Simulation summary

4H-Ag by r²SCAN => visible transmittance T_vis at a film thickness of 10 nm 55 %, spectral width of the hyperbolic regime 0.00 eV, average interband ε₂ between 800 and 2500 nm 2.7
ordered Sr0.5Ca0.5AuGe (space group P-3m1) by r²SCAN => visible transmittance T_vis at a film thickness of 10 nm 34 %, spectral width of the hyperbolic regime 0.00 eV, average interband ε₂ between 800 and 2500 nm 17
Ca2Ag intermetallic (space group C2/m) by r²SCAN => visible transmittance T_vis at a film thickness of 10 nm 57 %, spectral width of the hyperbolic regime 0.00 eV, average interband ε₂ between 800 and 2500 nm 33
Ag5SiS4 (space group Pmmn) by r²SCAN => visible transmittance T_vis at a film thickness of 10 nm 71 %, spectral width of the hyperbolic regime 0.55 eV, average interband ε₂ between 800 and 2500 nm 0.82
SmCH (space group C2/m) by r²SCAN => visible transmittance T_vis at a film thickness of 10 nm 47 %, spectral width of the hyperbolic regime 0.00 eV, average interband ε₂ between 800 and 2500 nm 22
CaSc5Se6 (space group C2/m) by r²SCAN => visible transmittance T_vis at a film thickness of 10 nm 85 %, spectral width of the hyperbolic regime 0.00 eV, average interband ε₂ between 800 and 2500 nm 10
Zr4TiN5 (space group I4/m) by r²SCAN => visible transmittance T_vis at a film thickness of 10 nm 65 %, spectral width of the hyperbolic regime 0.00 eV, average interband ε₂ between 800 and 2500 nm 8.1
Ba2AlS4 (space group P21/m) by r²SCAN+rVV10 => visible transmittance T_vis at a film thickness of 10 nm 95 %, spectral width of the hyperbolic regime 1.96 eV, average interband ε₂ between 800 and 2500 nm 0.71
Y3Mg3AgZn2 intermetallic (space group P-62m) by r²SCAN => visible transmittance T_vis at a film thickness of 10 nm 32 %, spectral width of the hyperbolic regime 0.00 eV, average interband ε₂ between 800 and 2500 nm 32
TlK2SeS (space group P21/m) by r²SCAN+rVV10 => visible transmittance T_vis at a film thickness of 10 nm 87 %, spectral width of the hyperbolic regime 1.72 eV, average interband ε₂ between 800 and 2500 nm 0.02
TiSc3C2S2 (space group P3m1) by r²SCAN => visible transmittance T_vis at a film thickness of 10 nm 33 %, spectral width of the hyperbolic regime 0.27 eV, average interband ε₂ between 800 and 2500 nm 4.9
copper nickel sulfide Cu2NiS4 (space group Imma) by r²SCAN => visible transmittance T_vis at a film thickness of 10 nm 35 %, spectral width of the hyperbolic regime 0.00 eV, average interband ε₂ between 800 and 2500 nm 34